Computed values

| Compound | Space group | Case | Method | Remark | Result |
|---|---|---|---|---|---|
| calcium oxide CaO2 | C2/c | +2% strain applied along the [010] axis | r2SCAN+D4 | - | atomic volume 12.3 Å^3/atom |
| Hf-Nb-Au compound HfNb2Au9 | P-3m1 | - | HSE | doubtful: a missing or small moment may come from starting with too little spin, or none | D(E) averaged from about 0.4 eV below to about 0.4 eV above E_F 1.046 states/eV per atom |